Computed values

| Compound | Space group | Functional | Result |
|---|---|---|---|
| Ag4TiSnS6 (silver titanium tin sulfide) | P3 | DFT-HSE06 | calculated bandgap 0.8 eV |
| ThOs2P2 (thorium osmium phosphide) | P4/nmm | DFT-r2SCAN | bulk modulus B 223 GPa |